Compound & System & Functional & Remark & Result \\
\hline
Ni(CH$_2$CHCH$_2$)$_2$ adsorbate on the NiAl(110) slab with mixed Al–Ni termination and a pre-existing adlayer of 2.1 CH$_2$CHCH$_2$ units per nm² & 0.94 nm² of surface per periodic cell & RPBE//rev-vdW-DF2 & the same calculation in rev-vdW-DF2 missed its lab check on clean surfaces & adsorption energy (negative values indicate binding) 1.19 eV; ΔΔE_ads vs. clean surface (positive = weaker binding) 0.63 eV \\
amorphous GaZnO_x (Ga/Zn = 5/1) & O atom (bonded to 3 Ga; 3.70 Å from the defect) at interstitial H (charge +1; as a hydroxyl; nearest metals Ga at 2.4 Å, Ga at 2.4 Å, Ga at 2.6 Å, Zn at 2.7 Å and Zn at 3.1 Å) & r2SCAN & not checked against measurements; a learned potential made the glass; without the cell's charged background, about 0.2 eV higher per unit of positive charge; with the core hole its sign may differ & initial-state oxygen 1s core-electron binding energy minus its mean value in the film without defects -0.33 eV; initial-state O 1s core-level binding energy shift relative to the same atom in the defect-free structure 0.02 eV \\